DFT results

| formula | symmetry | case | theory | result |
|---|---|---|---|---|
| PbSi<sub>2</sub>C<sub>3</sub> | P3m1, #156 | at 1.5 gigapascals | GW (G0W0@PBE) | theoretical energy band gap 1.01 eV |
| monoclinic InSe | C2/m, #12 | - | PBE+D3(BJ) | average volume per atom 25.9 Å3/atom |